Calculated properties

GeSc2Se2Te2 (space group Imm2) by LDA -> volume 25 Å³/atom
HfZr3O8 (space group I-42m), keeping the Zr3GeO8 lattice by PBE -> mean electron mass 0.87 m_e
Zn2CdSeTe2 (space group Cm) by r²SCAN+rVV10 -> hole mass (harmonic mean over directions) 0.237 m_e
half-Heusler BiPtY, -4.5% biaxial strain in (111), no Poisson relaxation by PBEsol -> mean distance to the nearest neighbour 2.774 Å, shortest distance from Y to its first shell of neighbours 2.775 Å, longest distance from Y to its first shell of neighbours 2.848 Å
Ti2ZrBa3O9 (space group Cmm2), pressurized to 2.5 GPa by PET-OMat-S (machine-learned potential) -> volume 14 Å³/atom
CsSrF3 (space group Pm-3m) by PET-OMat-S (machine-learned potential) -> lowest optical phonon at the zone centre (negative if imaginary) 38.86 cm⁻¹
PtCo7Fe2 (space group P3m1) by EAM (force field) -> shear modulus (Hill average) 51.94 GPa, Young's modulus (Hill average) 141.7 GPa, elastic constant C11 229.7 GPa, elastic constant C12 159.4 GPa, elastic constant C13 118.4 GPa, elastic constant C33 319.7 GPa
GeSSe, two-dimensional crystal, ε_biax = +1% in plane by PBE+D3(BJ) (remark: doubtful) -> electron affinity 5.9 eV